Simulation summary

CdI2-type platinum diselenide, free-standing 2D crystal, 3 layers by MS2 => electron affinity 4.74 eV
(11-20)-oriented SnGe4Si surface [P3m1], 8.2 Å film, hydrogen-capped by PBEsol => electron affinity 3.56 eV
HfZrO4 [Pmmn], (100) surface, 7.2 Å film by PBEsol => electron affinity 2.35 eV
(100)-oriented Cd3SeS2 surface [Imm2], 6.3 Å film by r2SCAN+D3(BJ) => electron affinity 3.97 eV
(001)-oriented β-sodium borohydride surface [P4_2/nmc], 8.7 Å film by PBEsol+D3(BJ) => electron affinity 0.87 eV
(10-10)-oriented hexagonal barium chloride surface, 13.9 Å film by PBE => electron affinity 2.09 eV
CaH2O2, free-standing 2D crystal by HSE06@PBE => electron affinity 0.99 eV
AlGa2P3, (010)-oriented slab, about 12 Å thick ({110} on the underlying cubic axes), with As for the outermost P by PBE => electron affinity 4.16 eV